We ran r2SCAN meta-GGA on WMgLaKO6 (Pc) and found that its magnetic moment is 0.00 μB per atom.

We ran r2SCAN+rVV10 on RbK2TaO8 (I-42m) and found that its magnetic moment is 0.00 μB per atom.

When Fe3PdB2 (P-1) is calculated with r2SCAN meta-GGA, the magnetic moment is 1.22 μB per atom.

When Ga3CuSe5 (C222) is calculated with r2SCAN+rVV10, the magnetic moment is 0.00 μB per atom.

When V4TaC5 (I4/m) is calculated with r2SCAN meta-GGA, the magnetic moment is 0.00 μB per atom.

We ran r2SCAN meta-GGA on Al3Fe6Mn (P2_1/m) and found that its magnetic moment is 1.78 μB per atom.

We ran r2SCAN meta-GGA on Pt3Mn2ThSb3 (Imm2) and found that its magnetic moment is 1.01 μB per atom.

We ran r2SCAN+rVV10 on ordered BeSn0.5Ge0.5As2 (P222_1) and found that its magnetic moment is 0.00 μB per atom.